La4Ir2Cu (space group C2/m)
functional: r2SCAN
La 5d contribution to N(EF) in states per eV per La atom: 0.83
La 4f contribution to N(EF) in states per eV per La atom: 0.074
Ir 5d contribution to N(EF) in states per eV per Ir atom: 0.18
Cu 3d contribution to N(EF) in states per eV per Cu atom: 0.078

monoclinic Ti₂Ta₄Ge₃C₃ (space group C2/c, monoclinic)
functional: r2SCAN
Ti 3d contribution to N(EF) in states per eV per Ti atom: 1.02
Ta 5d contribution to N(EF) in states per eV per Ta atom: 0.69
Ge 4s contribution to N(EF) in states per eV per Ge atom: 0.026
Ge 4p contribution to N(EF) in states per eV per Ge atom: 0.31
C 2p contribution to N(EF) in states per eV per C atom: 0.071